Computed values

| Formula | Space group | System | Functional | Remark | Result |
|---|---|---|---|---|---|
| Cs₃Cu₈Se₆ | C2/m | r2SCAN-optimized geometry with lattice parameters b < c < a | LAK + Boltzmann transport with a constant relaxation time | the same calculation in r2SCAN missed its lab check on Hall coefficients for a constant mean free path; the mean Hall coefficient's sign depends on the scattering that is assumed; so anisotropic that a polycrystal's value can lie far from the mean; numerically unsure, as it hardly conducts in one direction | ordinary weak-field Hall coefficient at 295 K (negative if electron-like) (averaged over directions) -3.05 ×10⁻¹⁰ m³/C |
| interstitial La impurity in carbon-doped silicon oxide (SiCOH) with 2 CH3 per 3 Si | - | total cell charge 0, mean over cells of the lowest-energy site | DFT (r2SCAN) | this method missed its lab check; the glass is a bond-switching model | distance from La to its nearest atom 2.19 Å |
| polar Pca2₁ orthorhombic ZrO₂ | - | +1% biaxial strain in the (011) plane of the film | HSE06 on r²SCAN+rVV10 geometries | not checked against measurements | calculated band gap 5.5 eV |
| α-cristobalite SiO₂(101) slab bearing 4.9 single silanols (≡Si-OH) per square nanometer of surface | - | band of the O-H stretch of weakly hydrogen-bonded OH bonded to Si (the higher in wavenumber of 2 such; one mode per cell) at the reacting site before the step Hf-O-H* + ZrCl4 → Hf-O-ZrCl3* + HCl (earlier: HfCl4 binds at O-H and loses Cl as HCl, then H2O replaces the grafted group's Cl with OH, releasing HCl (three times)), 1.6 nm² supercell | DFT-PBEsol | - | mean length of the stretching bonds 0.979 Å |
| gaseous GeMe3(CH2Ph) | - | name: (benzyl)trimethylgermane | ωB97X-D3(BJ) | - | Hirshfeld charge on the Ge atom 0.40 e; Hirshfeld charge on each methyl ligand -0.10 e; Hirshfeld charge on the benzyl ligand -0.11 e |
| lone rhodium atom on a free-standing one-layer 1H-WS₂ membrane with a small pore of two neighbouring missing S columns | - | - | HSE06+rVV10 on r²SCAN+rVV10 geometries | the same calculation in r2SCAN+rVV10 missed its lab check | binding energy (at its deepest site, against the free atom, positive if bound) 4.65 eV; energy relative to the free atom (at the transition state for passing through) -2.39 eV; energy relative to an adatom on the pristine sheet (at its deepest site) -2.26 eV; energy relative to an adatom on the pristine sheet (at the transition state for passing through) 0.00 eV |
| parallel-plate capacitor of wurtzite-type Al₀.₆₇Sc₀.₃₃N(0001) with both Mo(110) plates grounded | - | 8 cation planes thick, ordered alloy with zigzag chains of the rarer cation, bcc Mo strained to fit the film, abrupt single-domain model, with 2/3 N added for each outermost cation at its top interface, polarized toward the top interface | LDA on r²SCAN+rVV10 geometries | not checked against measurements | shift of the top interface's electron barrier from the stoichiometric interface's 0.20 eV |
| RhF₆···HI precursor complex on the gas-phase protolysis pathway to RhF₅I + HF | - | S = 3/2 | ωB97X-D3(BJ) | - | Rh-F distance (bond that the reaction breaks) 1.97 Å; Rh-F Mayer bond order (bond that the reaction breaks) 0.46; H-I distance (bond that the reaction breaks) 1.62 Å; H-I Mayer bond order (bond that the reaction breaks) 0.96; Rh-I distance (bond that the reaction forms) 3.53 Å; Rh-I Mayer bond order (bond that the reaction forms) 0.00 |
| amorphous Al2O3 with 7.2 OH per nm² | - | MoO2Br2 adsorbed on a full inhibitor layer of (dimethylamino)trimethylsilane (bound by SiMe3(NMe2) + H* → SiC3H9* + C2H7N; 2.7 per nm²), less one molecule per cell,, 1.11 nm² cell | ωB97M-V//r²SCAN+rVV10 | not checked against measurements; one patch of a glass that a learned potential made; the slab has a lower form | molecular adsorption energy (negative if bound) -1.43 eV |
| unimolecular gas-phase decomposition of Cr(OH)₂ to Cr(OH) + OH | - | - | CCSD(T)//ωB97X-D3(BJ) | not checked against measurements | bond dissociation energy at 0 K 4.31 eV |
| amorphous InGaZnO4 of low density (4.75 g/cm³) | - | Ga atom (neighbours O at 1.73, 1.79 and 1.81 Å; nearest metal Ga at 2.96 Å; 2.45 Å from the defect) at an O vacancy (charge +2; the missing O was bonded to 1 In and 1 Ga; nearest metals In at 2.4 Å, Ga at 2.5 Å, In at 3.0 Å, Ga at 3.3 Å and Zn at 3.3 Å) | LAK on r²SCAN geometries | such values missed their lab check; a learned potential made the glass; includes a lasting rearrangement of the glass | quadrupole coupling C_Q of ⁷¹Ga 60.1 MHz; field-gradient asymmetry η 0.40 |
| H-covered Ge(111) | - | reaction GeH3(g) + H* → GeH4(g) (abstraction by a radical) at a surface Ge atom, 1.25 nm² cell | r²SCAN+rVV10 | this method missed its lab check on barriers | activation barrier (from the adsorbed state) 0.18 eV; transition-state energy (relative to the separated reactants) 0.02 eV; reverse barrier (from the adsorbed products) 0.74 eV; overall barrier (largest rise from any state to a later one, desorption included) 0.18 eV |
| wz-GaN with a cation-site B concentration of 4.17% | - | (0001) film, in-plane biaxial strain 0%, a single quasi-random Ga₄₆B₂N₄₈ configuration | r²SCAN+rVV10 | not checked against measurements | static permittivity perpendicular to c (at fixed strain) 9.67; static permittivity along c (at fixed strain) 10.64 |
| body-centered cubic Mo(211) with one adsorbed Ti atom in each surface cell | - | 146 Å² surface supercell | LAK + Boltzmann transport | the same calculation in r2SCAN missed its lab check | diffuseness 1 - p of electron scattering (share of drift momentum lost, 0 if specular) 0.596; added resistivity times thickness per surface of a thick film (averaged over current directions) 7.07 μΩ cm nm; added resistivity times thickness per surface of a thick film (current along [1-1-1]) 6.61 μΩ cm nm; added resistivity times thickness per surface of a thick film (current along [01-1]) 7.53 μΩ cm nm; diffuse-scattering cross-section per defect 33.9 Å²; rise in resistivity times thickness over the clean surface's, scaled to one defect per nm² 4.02 μΩ cm nm |
| gas-phase dissociative ionization e⁻ + InMe2(CF3) → InMe(CF3)⁺ + CH3 + 2 e⁻ | - | - | PBE0-D3(BJ)//ωB97X-D3(BJ) | not checked against measurements | thermochemical threshold energy at 0 K 9.33 eV |
| aqueous C6H10NO6⁺ | - | singlet, protonated at amine N and carboxyl O ×3; ligand, in any protonation state: nitrilotriacetate | ωB97M-V/SMD//B3LYP-D4 with no outer waters | - | HOMO energy -11.356 eV; LUMO energy (may be a diffuse state) 0.717 eV; continuum solvation energy -314.2 kJ/mol; dipole moment (about the center of mass) 7.92 D |
| β-Si3N4 | P63/m | Mg on Si's site next to a vacancy of N, on the N site with 3 Si neighbours at a mean 1.74 Å, net spin 1 μB at charge -2 and 0 μB at charge -3 | DFT (r2SCAN) | the pair isn't bound at some charges; such energies were too low in their lab check | vertical photoionization energy (electron release from charge -3) 1.46 eV; vertical emission energy if radiative (hole capture at charge -3) 3.53 eV |
| Mg/Ti co-substituted wurtzite AlN with cation-site fractions of 16.7% Mg and 16.7% Ti | - | film orientation (0001), +1% biaxial strain, single quasi-random Al₃₂Mg₈Ti₈N₄₈ supercell, mono-domain | r²SCAN+rVV10 | - | clamped-ion piezoelectric constant e33 -0.49 C/m²; internal-strain part of the piezoelectric constant e33 2.72 C/m²; clamped-ion elastic constant C33 382 GPa |
| H/Si(001)-(2×1), H-covered everywhere but the reaction site | - | reaction SiH2Cl2(g) → SiH2Cl* + Cl* (dissociative adsorption) at neighbouring atoms of two dimers in one row (bare Si and bare Si), surface cell area 2.36 nm² | r²SCAN+rVV10 | - | Si-Si distance at the transition state (a bond that the reaction forms) 3.17 Å; Cl-Si distance at the transition state (a bond that the reaction forms) 2.39 Å; Si-Cl distance at the transition state (a bond that the reaction breaks) 2.19 Å; lower bound on the transition state's imaginary frequency 129 cm-1 |
| aqueous cleavage of the In-O bond of In(OH)2(H2O)-OGa(OH)2(H2O) (a cluster model of an oxide of In, Ga, Zn or Sn, such as IGZO or ITO) by HF | - | 3 additional explicit water molecules, 1 M etchant, pathway in which the metal first binds the incoming group | r²SCAN-D4/SMD//B3LYP-D4 | this method missed its lab check; the metal has fewer neighbors than in many solids, so may react far more easily than its film; the metal may hold too few waters; ωB97M-V's barriers on metals are below measured ones; forms with a further bridge, which can be much lower, were left out | Gibbs energy barrier at 25 °C (largest rise from the reactants or any minimum reached first) 38.4 kJ/mol; log10 of the Eyring rate per bond in s⁻¹ (25 °C, 1 mol/L of etchant) 6.1 |
| gas-phase dissociation MoO2(NEtMe)⁺ → MoO(NEtMe) + O⁺ | - | - | ωB97M-V//ωB97X-D3(BJ) | not checked against measurements | dissociation energy at 0 K 12.24 eV |
| H-covered Si(001)-2×1, with one C atom just under the site | - | reaction H* + H* → H2(g) (recombinative desorption) at neighbouring atoms of two dimers in one row (Si-H and Si-H), surface cell area 2.36 nm² | transition-state theory on ωB97M-V//r²SCAN+rVV10 with a CCSD(T) cluster correction | r2SCAN+rVV10 missed its lab check on barriers | log10 of the rate constant of crossing the barrier in s⁻¹ (400 °C) -9.0; log10 of the rate constant of crossing the barrier in s⁻¹ (600 °C) -3.8; log10 of the rate constant of crossing the barrier in s⁻¹ (800 °C) -0.5; log10 of the rate constant of crossing the barrier in s⁻¹ (1000 °C) 1.7 |
| sulfur atom in place of aluminum at the Σ5 [001](310) symmetric tilt grain boundary in L12 Al₃Sc | - | Al-site substitution at the site of greatest compression, GB area per solute 1.06 nm² | DFT (r2SCAN) | not checked against measurements | segregation energy from a substitutional site in bulk Al3Sc (negative if bound) -1.23 eV |
| isolated neutral P–Re atom pair | - | state: lowest found, energy reference: free atoms | scalar-relativistic r²SCAN | not checked against measurements | interaction energy (0.6 Å apart) 863.0 eV; interaction energy (0.7 Å apart) 509.5 eV; interaction energy (0.8 Å apart) 313.2 eV |
| the reaction Hf(N(CH3)2)3N* → Hf(N(CH3)2)3* + N* on Hf/N-terminated HfN(100) | - | - | rev-vdW-DF2 | this method missed its lab check; the program warned about an electronic state | activation barrier from the adsorbed reactant 2.95 eV |
| Cu₂O(100) with 5.6 bridging OH/nm² (model of native copper oxide) | - | bis(ethylcyclopentadienyl)ruthenium adsorbed on a full inhibitor layer of aniline (bound by aniline + OH* → C6H6N* + H2O; 4.2 per nm²), less one molecule per cell,, 1.43 nm² surface unit cell | optB88-vdW//r²SCAN+rVV10 | not checked against measurements | molecular adsorption energy (negative if bound) -1.00 eV |
| otherwise H-covered Si(001)-2×1 | - | reaction GaCl3(g) → GaCl2* + Cl* (dissociative adsorption; GaCl2 goes to the Ge atom and Cl to the Si atom) at the two atoms of one dimer (bare Si and bare Ge), 2.36 nm² cell | RPBE//r²SCAN+rVV10 | not checked against measurements | reaction energy (from the separated reactants to the product) -1.70 eV |
| 2nd intermediate of Si-O scission in SiO₂ wet etching (etchant HF, water solvent, cluster model Si(OH)₃-OSiH₃) | - | 2 further explicit waters, etchant at 1 mol/L, associative path; at this point: adduct | B3LYP-D4/C-PCM | - | Si-O distance (bond to the leaving group) 1.887 Å; Si-F distance (new bond) 1.701 Å; angle between the new bond and the bond to the leaving group 178 degrees |
| 3-hexyne adsorbed on hydroxylated monoclinic HfO2(-111), with 2.3 terminal OH and 2.3 bridging OH per nm² | - | coverage 0.76 × 10¹⁴ cm⁻², molecular state | r²SCAN+rVV10 | not checked against measurements | adsorption energy (negative if bound) -0.94 eV |
| Ti substituting for one Ta atom at a depth of 0.8 Å in Si-terminated TaSi₂(10-12) | - | - | r²SCAN+rVV10 on rescaled rev-vdW-DF2 geometries | the same calculation in rev-vdW-DF2 missed its lab check on pure metals | substitution energy (Ti taken from solid Ti, Ta returned to solid Ta) -0.31 eV; segregation energy (from the like site 4.2 Å deep, negative if this site is favored) -0.13 eV |
| a-InZnO (In:Zn = 2:1) | - | In atom (bonded to 5 O; to 6 O without the defect; 3.59 Å from the defect) at interstitial H (charge +1; as a hydroxyl; nearest metals In at 2.6 Å, In at 2.6 Å, Zn at 2.7 Å, Zn at 2.8 Å and Zn at 3.0 Å) | DFT (r2SCAN) | not checked against measurements; a learned potential made the glass; includes a lasting rearrangement of the glass; without the cell's charged background, about 0.2 eV higher per unit of positive charge; with the core hole its sign may differ | initial-state In 1s binding-energy shift (relative to its element's mean in the defect-free film) 0.00 eV; initial-state In 1s binding-energy shift (relative to the same atom without the defect) -0.09 eV |
| process e⁻ + Ni(NH₂)₂ → Ni(NH₂)⁻ + NH₂ (DEA, gas phase) | - | - | ωB97M-V//ωB97X-D3(BJ) | not checked against measurements; a ground state's spin is unsure | thermochemical threshold energy at 0 K 2.60 eV |